First-principles data

We ran r2SCAN-D4/SMD//B3LYP-D4 on the aqueous cleavage of the Si-O bond of Si-OH at a corner of the cage Si4O6, whose other corners bear H (a cluster model of SiO2) by OH⁻ (3 extra explicit H2O, [etchant] = 1 M, associative pathway) (remark: this method missed its lab check) and found that its Gibbs energy of the product complex relative to the separated reactants (25 °C) is -36.8 kJ/mol.